With r2SCAN meta-GGA, we obtain for an O atom (bonded to 1 In and 2 Zn; 2.74 Å from the defect) at interstitial H (charge -1; as H on metal; nearest metals Ga at 1.6 Å, Zn at 1.7 Å, In at 3.3 Å, Ga at 3.4 Å and In at 3.4 Å) in amorphous InGaZnO4 of low density (5.24 g/cm³) (remark: such values missed their lab check; a learned potential made the glass; usually not the lowest form at this charge) a ¹⁷O quadrupolar coupling constant C_Q of 5.10 MHz and a η (EFG) of 0.79.